- an O vacancy with added Cl near the interface of amorphous HfO2 on amorphous SiO2, 1.2 Å into the amorphous HfO2 from interface 1: TASK (remark: one site in one model; shallow levels aren't counted; includes a wider rearrangement of the stack) preferred charge state for a Fermi level at the valence band top of amorphous HfO2 1 e, stable charge q with the Fermi energy at the amorphous HfO2 conduction-band edge -1 e
- Mn_6 cluster on α-cristobalite SiO2(101) (2.4 OSiMe3/nm², 2.4 OH/nm²), lowest-energy isomer identified, without surface reaction: PBEsol (remark: the same calculation in r2SCAN+rVV10 missed its lab check; an atom lies within the surface; may include a change of the surface itself; includes the cost of raising sunken adatoms to the surface; rests on an intact structure that is metastable against reacting with the surface; its magnetic state differs between methods) energy gain per atom on clustering of isolated adatoms (positive if clustering is favorable) 1.66 eV, energy to remove one atom from the cluster as an isolated adatom 2.80 eV
- SiO2 over Si3N4, N atom (bonded to 3 Si at 1.71 to 2.06 Å; 3.2 Å from the defect's centre; 3.2 Å into the amorphous Si3N4 from the interface) at an O vacancy (charge -1; spin moment 1 μB; 0.3 Å into the amorphous Si3N4 from the interface) in a stack: HSE06 ΔSCF (remark: atoms' shifts narrowly missed their lab check; one small model of the interface; the mean of any spin-split line; the carrier is trapped on other atoms nearby) N 1s BE shift vs. the same atom without the defect -1.55 eV
- bixbyite indium oxide (space group Ia-3, no. 206), Te on the O site (TeO), charge +1, spin 1/2, about C1 symmetry, nucleus: In with 6 O at 2.16 to 2.21 Å, 5.2 Å from the atom with the most spin: HSE06 (remark: this charge is never the stable one) e²Qq/h of ¹¹⁵In 150 MHz, EFG asymmetry parameter η 0.21, net unpaired spin inside the atomic Voronoi polyhedron 0.003 electrons, s contribution to the site's PAW-sphere spin magnetisation 0.002 electrons, Np↑ − Np↓ in the atom's PAW sphere 0.001 electrons, d-projected spin magnetization within the atom's PAW sphere 0.001 electrons
- wurtzite-type Al0.67Sc0.33N with zinc substituted on 8.33% and hafnium on 8.33% of the cation sites, stress-free, single Al24Sc16Hf4Zn4N48 special quasirandom structure, collective polarization reversal through the hexagonal-BN-like intermediate: PBEsol (remark: the same calculation in r2SCAN+rVV10 missed its lab check; real films switch at far lower fields) intrinsic coercive field from the maximum slope of the switching path, forward 4.1 MV/cm, ideal coercive field from the steepest point of the switching energy profile, backward 3.0 MV/cm
- Se_P-doped InAlP2 (P-4m2) at 1.56% site fraction, 3.4×10²⁰ Se/cm³, ordered alloy, neutral dopants in a periodic supercell, undoped r2SCAN lattice parameters, without SOC: r2SCAN (remark: the same calculation in HSE06 missed its lab check) calculated bandgap shift upon doping, measured between the host-like band edges -0.014 eV
- In-Ga-Zn oxide (amorphous, 3:1:1 metal atomic ratio), O atom (bonded to 2 In, 1 Ga and 1 Zn; 2.82 Å from the defect) at an O vacancy holding one H (charge -1; as H on metal; the missing O was bonded to 2 In and 2 Zn; nearest metals Zn at 1.7 Å, Zn at 1.9 Å, In at 2.4 Å, Zn at 2.5 Å and Ga at 3.2 Å): r2SCAN (remark: not checked against measurements; a learned potential made the glass; it may ionize in a larger cell; metals trap two of the electrons, and in HSE06 such forms are almost never as stable as charge +1; includes a lasting rearrangement of the glass; without the cell's charged background, about 0.2 eV higher per unit of positive charge; with the core hole its sign may differ) initial-state ΔBE(O 1s) vs. the O mean in the defect-free film 0.26 eV, O 1s binding energy shift in the initial-state approximation, relative to the same atom without the defect 0.06 eV
- one Bi adatom at the A step of Pd(111), the step with a square microfacet: PBEsol (remark: the same calculation in r2SCAN+rVV10 missed its lab check on barriers) upper-terrace diffusion barrier (hopping) 0.096 eV, step-edge diffusion barrier (hopping along the step's foot) 0.417 eV, energy barrier for an adatom at the upper step edge to hop down to the lower terrace 0.793 eV, Ehrlich-Schwoebel (ES) barrier, hopping mechanism, as descent saddle minus terrace saddle 0.807 eV, step-descent barrier by exchange, from the upper step edge 0.299 eV, additional step-edge barrier for exchange descent, taken as descent saddle energy minus terrace saddle energy 0.312 eV
- luzonite Ga3AlAs4 (space group P-43m), Co on Ga's site, an ordered alloy, with the pure elements as reservoirs: r²SCAN with HSE06 band edges (remark: not checked against measurements) ΔHf (EF = E_VBM + Eg/2) 1.39 eV, q minimizing the formation energy E_f(q) at EF = Eg/2 above the VBM -1 e
- CF2 adsorbed on bare rutile GeO2(110), coverage 0.93 per nm², intact: r²SCAN+rVV10 (remark: not checked against measurements; depends on the slab's thickness) adsorption energy (negative if bound) -2.22 eV
- bare AlN (10-10) surface, reaction NH2N(CH3)2(g) → NH2* + N(CH3)2* (dissociative adsorption; NH2 goes to the N atom and N(CH3)2 to the Al atom) at two top atoms that face each other across a trough (bare Al and bare N), 1.23 nm² surface cell: transition-state theory on rev-vdW-DF2//r²SCAN+rVV10 (remark: r2SCAN+rVV10 missed its lab check on barriers) log10 of the barrier-crossing rate in s⁻¹ per vacant site from the gas phase at 1100 °C and 1 Torr 2.5, log10 of the barrier-crossing rate in s⁻¹ per vacant site from the gas phase at 1350 °C and 1 Torr 2.5, log10 of the barrier-crossing rate in s⁻¹ per vacant site from the gas phase at 1600 °C and 1 Torr 2.5, decadic logarithm of the unimolecular rate constant (s⁻¹) for reaction of the adsorbed complex at 1100 °C 6.4, decadic logarithm of the unimolecular rate constant (s⁻¹) for reaction of the adsorbed complex at 1350 °C 7.8, decadic logarithm of the unimolecular rate constant (s⁻¹) for reaction of the adsorbed complex at 1600 °C 8.7
- bare GaP(110), reaction Be (adatom) + Ga (top layer) → Be (top layer) + Ga (adatom) (an adatom's exchange into the top layer), surface cell area 1.25 nm²: rev-vdW-DF2//r²SCAN+rVV10 (remark: not checked against measurements) forward reaction barrier, Ea,fwd 0.36 eV, reverse barrier 1.72 eV
- amorphous oxide of In and Zn in the atomic ratio 2:1, O atom (bonded to 2 In and 2 Zn; 2.95 Å from the defect) at interstitial H (charge -1; as H on metal; nearest metals Zn at 1.6 Å, Zn at 2.4 Å, In at 2.7 Å, In at 3.3 Å and In at 3.4 Å): HSE06 on r²SCAN geometries (remark: such values missed their lab check; a learned potential made the glass; usually not the lowest form at this charge) ¹⁷O quadrupole coupling constant (C_Q) -2.22 MHz
- zinc-blende ZnS (space group F-43m), interstitial Ta: r²SCAN with HSE06 band edges (remark: a lower state may be missing; a further charge may be stable) lower limit of the stable charge states -1 e
- CH3CH2OH* → CH3CHOH* + H* on Ru(0001) with 3.1 Me-amd per nm², 1.59 nm² cell, Me-amd: N,N'-dimethylacetamidinate: optB88-vdW//rev-vdW-DF2 (remark: the same calculation in rev-vdW-DF2 missed its lab check on clean surfaces' barriers) forward activation barrier from the adsorbed reactant 1.18 eV, reverse barrier referenced to the products adsorbed separately 0.74 eV, ETS − E(gas-phase reactant) 0.65 eV
- MoF6 on Si-terminated tetragonal MoSi2(112) with 7.3 preadsorbed F atoms per nm², 1.24 nm² surface supercell: rev-vdW-DF2 (remark: the surface itself rearranges; the layer rearranges into a higher form than its reference, and a lower one may exist; may include a further rebuilding of the surface) net adsorbate charge (Bader partitioning of the electron density) -1.23 e, change in work function due to adsorption 0.24 eV, maximum harmonic vibrational wavenumber of the adsorbate 706 1/cm